Computed values

At the DFT (PBEsol) level, orthorhombic GaPd2La (Pnma) shows a formation energy of -0.86 eV/atom.

According to DFT (r2SCAN), Sc5Ga2Sb (Cmcm) has a formation energy of -0.76 eV/atom.

According to hybrid DFT (HSE06), tetragonal ordered Mg0.75Hg0.25S (I-42m) has a formation energy of -1.24 eV/atom.

At the r2SCANh level, orthorhombic AgK2As (Cmcm) shows a formation energy of -0.51 eV/atom.

At the DFT (r2SCAN) level, orthorhombic CuZr2GeSi3 (Cmcm) shows a formation energy of -0.59 eV/atom.

According to r2SCAN+rVV10, triclinic Hg7HfAs16 (P1) has a formation energy of 0.03 eV/atom.

At the DFT (r2SCAN) level, orthorhombic Pd2HoSi (Pnma) shows a formation energy of -1.03 eV/atom.

According to r2SCAN+rVV10, Zr7O11N2 (P1) has a formation energy of -3.44 eV/atom.

According to r2SCAN+rVV10, monoclinic Sc2Se2O10Te (P21/c) has a formation energy of -1.94 eV/atom.

At the DFT (r2SCAN) level, trigonal BiRh3Mg2 (P-3m1) shows a formation energy of -0.43 eV/atom.

At the r2SCANh level, monoclinic Sr3B2S6 (C2/c) shows a formation energy of -1.64 eV/atom.

At the DFT (r2SCAN) level, orthorhombic HfFe3O8 (Immm) shows a formation energy of -1.93 eV/atom.

According to DFT (r2SCAN), hexagonal AgSmSi (P-62m) has a formation energy of -0.62 eV/atom.

At the DFT (r2SCAN) level, rhombohedral Co2Fe7Lu3 (R-3m) shows a formation energy of -0.10 eV/atom.

According to DFT (r2SCAN), Mg2ZrIn3 (Cmmm) has a formation energy of -0.29 eV/atom.

At the DFT (r2SCAN) level, orthorhombic PtCa2O4 (Cmmm) shows a formation energy of -2.21 eV/atom.